Simulation summary

amorphous InGaZnO4 (cooled at 3 K/ps), Ga atom (bonded to 4 O; 3.91 Å from the defect) at an O vacancy holding one H (charge -1; as H on metal; the missing O was bonded to 1 In and 2 Ga; nearest metals Ga at 1.6 Å, In at 1.6 Å, Ga at 2.2 Å, In at 3.1 Å and Ga at 3.6 Å); r2SCAN (remark: such values missed their lab check; a learned potential made the glass; metals trap two of the electrons, and in HSE06 such forms are almost never as stable as charge +1); nuclear quadrupole coupling constant C_Q of ⁷¹Ga 26.1 MHz; electric-field-gradient (EFG) asymmetry η 0.28
isolated system of one neutral fluorine atom and one neutral osmium atom, spin treatment: unrestricted, state: lowest found; scalar-relativistic r2SCAN; expectation value of the S² operator with the atoms 1.1 Å apart 0.76; expectation value of the S² operator with the atoms 1.2 Å apart 0.77; expectation value of the S² operator with the atoms 1.3 Å apart 0.77; expectation value of the S² operator with the atoms 1.4 Å apart 3.77; expectation value of the S² operator with the atoms 1.5 Å apart 3.77; expectation value of the S² operator with the atoms 1.6 Å apart 3.77
bond-switch-generated a-SiO₂ of normal density, one Ne atom, lowest-energy interstitial site of one cell, centre 2.83 Å from the nearest pristine host atom, shortest contact with the host Ne···O 2.85 Å; rev-vdW-DF2 on r2SCAN+rVV10 geometries (remark: not checked against measurements; the glass is a bond-switching model); binding energy of the dissolved species in the host (free gas as zero, negative if bound) -0.09 eV
decomposition of Zn(C₂H₅)* to Zn* + C₂H₅* over Mo(110); rev-vdW-DF2 (remark: this method missed its lab check); intrinsic activation energy of the surface step, from the adsorbed reactant 0.20 eV
a single Mo adatom on Rh(111) with a quarter monolayer of O; PBEsol (remark: the adatom is metastable, as it's lower once it enters or rearranges the surface; the added element's arrangement is assumed); nearest-neighbor O distance at the lowest-energy site 1.76 Å; height above the topmost atom of the clean surface at the most stable adsorption site 0.51 Å; Bader charge at the most stable site 1.24 e; adatom local spin magnetic moment, magnitude, by Hirshfeld analysis at the energetically most favorable site 0.00 μ_B
c-silicon, O interstitial adjacent to substitutional N, charge 0, C1 symmetry, local vibrational mode: the 3rd highest of 4; HSE06 at r2SCAN's lattice; vibrational wavenumber in the harmonic approximation using a cell with 64 sites and a single k point 688 cm-1
baddeleyite-type hafnium oxide, Cr atom occupying a Hf lattice site, charge -2, spin 2, about C1 symmetry, nucleus: O with 3 Hf at 2.05 to 2.13 Å, 3.31 Å from the atom with the most spin; DD-PBE0 on HSE06 geometries (remark: the sign means little, as η is near 1); eQV_zz/h at the ¹⁷O nucleus -0.72 MHz
reaction SiF* + H* → HF* + Si* on Ir(211); rev-vdW-DF2 (remark: this method missed its lab check); activation energy E_a (reference: reactants adsorbed separately) 2.15 eV
GaN (P63mc) with Si on 1.39% of the N sites (6.1×10²⁰ cm⁻³), periodic array of neutral dopants, at the undoped r2SCAN lattice; r2SCAN (remark: not checked against measurements); mean normal strain (ε_xx + ε_yy + ε_zz)/3 on freeing the cell 0.347 %; stress-free strain along c 0.476 %; lattice strain perpendicular to the c axis upon cell relaxation 0.282 %; linear lattice dilation per unit dopant density 5.68 Å³; calculated band gap change due to dopant-induced lattice strain alone -0.076 eV
a free-standing (111) film of 5 cation layers cut from monoclinic (P21/c) ZrO2, in-plane lattice relaxed, with areas as cut, bare; r2SCAN+rVV10 (remark: not checked against measurements); mean metal–ligand bond distance ⟨d⟩ in metal layer 1 numbered from the surface and averaged over the two faces 2.108 Å; mean metal–ligand bond distance ⟨d⟩ in metal layer 2 numbered from the surface and averaged over the two faces 2.129 Å; mean metal–ligand bond distance ⟨d⟩ in metal layer 3 numbered from the surface and averaged over the two faces 2.130 Å
amorphous Si3N4 with 4.3 NH2 and 4.3 NH per nm², reaction OctPO3H2 → C8H18O3P* + H* (by O-H scission, opening one of the surface's Si-N bonds; OctPO3H2 = octylphosphonic acid), 2.33 nm² cell; r2SCAN+rVV10 (remark: not checked against measurements; its edge-sharing tetrahedra may be unusually reactive; one patch of a glass that a learned potential made; the slab has a lower form); reaction energy from the separated reactants to the adsorbed products -2.08 eV
bare C54-phase TiSi₂(001), surface Ti atom (bonded to 8 Si, and to N of the adsorbate; level with the adsorbate-free surface's top heavy atom) beside intact adsorbed NF3, adsorbed at a surface density of 0.64 × 10¹⁴ per cm²; RPBE ΔSCF on r2SCAN+rVV10 geometries (remark: its lab check passed, but had no case like this; the thin slab distorts; the surface is metastable, as it has a lower form; at best metastable, as a reacted form is lower); Ti 2p3/2 binding energy shift relative to the substrate peak 0.38 eV